Simulation summary

crystal & space group & method & ⟨d$_{NN}$⟩ (Re site, 4-fold coordination) [Å] \\
\hline
Ca$_2$Ni$_2$Re & C2/m & GGA-PBEsol & 2.393 \\